At the ωB97X-D3(BJ) level, gaseous C2F3I⁺ (doublet, cation of: trifluoroiodoethylene) shows a minimum Hirshfeld charge on a single F atom of 0.04 e, a most positive stockholder (Hirshfeld) charge of any F atom of 0.07 e, a minimum Hirshfeld charge on a single C atom of 0.07 e, a most positive stockholder (Hirshfeld) charge of any C atom of 0.28 e, a stockholder (Hirshfeld) charge on I of 0.47 e and a Hirshfeld spin density on each fluorine atom of 0.07. At the scalar-relativistic Hartree-Fock level, an isolated Rb⁰–Sr⁰ atom pair (pair energy minus the sum of the isolated-atom energies, lowest state found) (remark: not checked against measurements) shows a pair potential V(r) at r = 3.5 Å of 0.718 eV, a pair potential V(r) at r = 3.75 Å of 0.427 eV and a pair potential V(r) at r = 4 Å of 0.234 eV. At the optB88-vdW//rev-vdW-DF2 level, the reaction H2* + O* → OH* + H* on Ru(0001) precovered with 11.8 O per nm² (1.02 nm² cell) (remark: the same calculation in rev-vdW-DF2 missed its lab check on clean surfaces' barriers; a stray imaginary mode, so a lower structure may lie near) shows an activation barrier from reactants adsorbed at infinite separation of 0.97 eV. At the HSE06 on r²SCAN geometries level, an In atom (bonded to 4 O at 2.05 to 2.11 Å) in In-Ga-Zn oxide (amorphous, 1:1:2 metal atomic ratio) (pristine, quenched model 3) (remark: such values missed their lab check, which had only other elements; a learned potential made the glass) shows a ¹¹⁵In quadrupolar coupling constant C_Q of -161 MHz.